DFT results

| Crystal | Functional | Remark | Reaction energy relative to isolated adsorbed species, without coadsorbate interactions [eV] |
|---|---|---|---|
| CH$_3$NHCH* → CH$_3$NHC* + H* on Ni(111) | optB88-vdW//rev-vdW-DF2 | not checked against measurements | -0.64 |